DFT results

| Compound | Space group | Case | Method | Result |
|---|---|---|---|---|
| InCuPt2 | P4/mmm | (100)-oriented surface, terminated by PtCu over PtIn and, on the other side, terminated by PtIn over PtCu | r²SCAN | γ_avg 1.67 J m-2; directionally averaged mean tensile surface stress f 2.1 N/m |
| Ca2Sb2O7 | Imma | (110) surface, ending in half a plane of O over O and 2 O | r²SCAN | γ_avg 1.30 J m-2; energy of filled surface states above the top of the valence band 0.68 eV; E_CBM − E_SS (lowest unoccupied surface state) 0.32 eV; directionally averaged mean tensile surface stress f 2.6 N/m |